Computed values

| Formula | Functional | Remark | Result |
|---|---|---|---|
| one H2 molecule on free-standing monolayer 1H-WS2 with a vacancy of one W and three of its S neighbours (cut from the upper face) | rev-vdW-DF2 on r2SCAN+rVV10 geometries | r2SCAN+rVV10 missed its lab check on the few such cases measured; the defect has reconstructed, with an atom moved to another site; one such state, which may not be the lowest | dissociative chemisorption energy relative to the free gas molecule -0.44 eV |
| isolated O2 molecule on a perfect, unsupported InSe monolayer | rev-vdW-DF2 on r2SCAN+rVV10 geometries | r2SCAN+rVV10 missed its lab check on the few such cases measured; the gas bonds to the opening on its way, and may stay there; the molecule can also react with the sheet; partly strain, at r2SCAN+rVV10's lattice constant | permeation transition-state energy relative to the gas phase 2.44 eV; permeation barrier from the physisorbed state 2.52 eV |
| H2S (one molecule) on free-standing 1H-MoS2 monolayer with a ring pore of three Mo and three S columns | rev-vdW-DF2 on r2SCAN+rVV10 geometries | r2SCAN+rVV10 missed its lab check on the few such cases measured; the empty sheet may be in a higher spin state; one such state, which may not be the lowest | dissociative chemisorption energy relative to the free gas molecule -2.07 eV |
| one H2O molecule on suspended single-layer hexagonal BN containing a triangular four-atom vacancy, one N and its three neighbours removed, with 6 edge atoms each passivated by a single H | HSE06-D3(BJ) on r2SCAN+rVV10 geometries | r2SCAN+rVV10 missed its lab check on the few such cases measured; partly strain, at r2SCAN+rVV10's lattice constant | permeation transition-state energy relative to the gas phase 0.59 eV; permeation barrier from the physisorbed state 0.95 eV |